With DFT (r2SCAN), we obtain for Ag3MoO3F3 in R3 an in-plane (ab) hole effective mass of 2.6 m_e.